Simulation summary

Within HSE06-D3(BJ) on r2SCAN+rVV10 geometries, a single Ar atom on a freestanding 1H-WSe₂ monolayer with one Se vacancy in the top surface (remark: r2SCAN+rVV10 missed its lab check on the few such cases measured; bonds of the sheet break open; new bonds form within the sheet; partly strain, at r2SCAN+rVV10's lattice constant) is found to have a relative energy of the membrane-crossing TS (free gas + sheet = 0) of 8.78 eV and a ΔE‡ for permeation from the upper-side physisorbed minimum of 8.90 eV.

one O₂ molecule on unsupported graphene with a divacancy whose 4 dangling-bond sites are occupied by N in place of C was studied in rev-vdW-DF2 on r2SCAN+rVV10 geometries (remark: r2SCAN+rVV10 missed its lab check on the few such cases measured; the gas bonds to the opening on its way, and may stay there; the molecule splits and forms again on the way; the molecule can also react with the sheet; partly strain, at r2SCAN+rVV10's lattice constant), where its relative energy of the membrane-crossing TS (free gas + sheet = 0) equals 2.25 eV and its translocation barrier measured from the physisorption minimum equals 2.40 eV.

one H₂O molecule on free-standing monolayer h-BN with a four-atom pore (one N and its three nearest neighbours) whose 6 edge atoms are each terminated by one H was studied in RPBE-D3(0) on r2SCAN+rVV10 geometries (remark: r2SCAN+rVV10 missed its lab check on the few such cases measured; partly strain, at r2SCAN+rVV10's lattice constant), where its relative energy of the membrane-crossing TS (free gas + sheet = 0) equals 0.58 eV and its translocation barrier measured from the physisorption minimum equals 0.92 eV.

Within rev-vdW-DF2 on r2SCAN+rVV10 geometries, one N₂ molecule on a suspended 1H-MoS₂ monolayer with a MoS₆ vacancy (one Mo plus its six S neighbours) (remark: r2SCAN+rVV10 missed its lab check on the few such cases measured; the empty opening is metastable; one such state, which may not be the lowest) is found to have an energy of the chemisorbed state relative to the free gas molecule of -2.29 eV.

one Xe atom on free-standing monolayer h-BN with a 16-atom hole (four rings, fused as in pyrene) whose 10 rim atoms each carry one H (relaxed defect not equivalent on both faces, the upper face chosen by convention) was studied in HSE06-D3(BJ) on r2SCAN+rVV10 geometries (remark: r2SCAN+rVV10 missed its lab check on the few such cases measured; partly strain, at r2SCAN+rVV10's lattice constant; only a gas that has settled in a well meets a barrier), where its relative energy of the membrane-crossing TS (free gas + sheet = 0) equals -0.173 eV.